Task: estimate the HSE06 hybrid DFT result for β-Sn (-1.2% axial strain in the [100] direction).
Answer: min. optical phonon freq. at Γ (imag. as negative) 47.86 cm⁻¹

When unstrained MgAl2O4 (Fd-3m) is measured, the thermal conductivity is 15 W/(m K) (ceramic). When unstrained MgAl2O4 (spinel, Fd-3m) is measured, the thermal conductivity is 15.1 W/(m K) (ceramic).
Q: What does r2SCAN meta-GGA give for MgAl2O4 spinel in Fd-3m (-0.8% biaxial strain in the (111) plane)?
A: The min. optical phonon freq. at Γ (imag. as negative) is 267.9 cm⁻¹, the average lattice thermal conductivity at 300 K is 40.14 W m⁻¹ K⁻¹, the lattice thermal conductivity κ_⊥ (normal to c) at 300 K is 39.91 W m⁻¹ K⁻¹, the phonon thermal conductivity along the c-axis at 300 K is 40.60 W m⁻¹ K⁻¹ and the direction-averaged lattice contribution to the thermal conductivity at 300 K with every element isotopically pure is 40.67 W m⁻¹ K⁻¹.

Task: estimate the rVV10 result for ordered CdS₀.₅Te₀.₅ in R3̄m, #166 (at p = 2 GPa).
Answer: min. optical phonon freq. at Γ (imag. as negative) 62.19 cm⁻¹

Task: estimate the DFT (PBEsol) result for Si in P2₁/m, #11 (at p = 8 GPa).
Answer: min. optical phonon freq. at Γ (imag. as negative) -54.91 cm⁻¹